1. L10 AuCu (P4/mmm), -2.4% uniaxial strain along [001], other dimensions held: r²SCAN lowest zone-center optical phonon frequency (negative if imaginary) 150.2 cm^-1
2. P2Se (P2_1/m, monoclinic), under biaxial strain of +1.5% in the (001) plane, other dimensions fixed: LDA lowest zone-center optical phonon frequency (negative if imaginary) 71.86 cm^-1